Simulation summary

AgCdGaS3 in Cm | r2SCAN+rVV10 | net spin moment: 0.0 μB/atom